Calculated properties

When the W_Hf defect near the amorphous HfO2/1L WSe2 interface (6-coordinated site (all O) in amorphous HfO2, 3.4 Å away from interface 1) is calculated with HSE06+D3(BJ) (remark: one site in one model; this method missed its lab check), the isotropic W-183 hyperfine coupling of the atom with the most spin (charge state 0) is -22.7 MHz.

We ran HSE06+D3(BJ) on an S vacancy with added F near the interface of amorphous HfO2 on monolayer WS2 (1.5 Å into the monolayer WS2 from interface 1) (remark: one site in one model; its depth differs with its charge; this method missed its lab check) and found that its isotropic W-183 hyperfine coupling of the atom with the most spin (charge state -2) is -11.7 MHz.

We ran HSE06+D3(BJ) on a near-interface Se vacancy with one extra F atom in the a-Al2O3/1L WSe2 stack (1.6 Å from interface 1, on the WSe2 monolayer side) (remark: one site in one model; this method missed its lab check) and found that its isotropic W-183 hyperfine coupling of the atom with the most spin (charge state -2) is -7.4 MHz.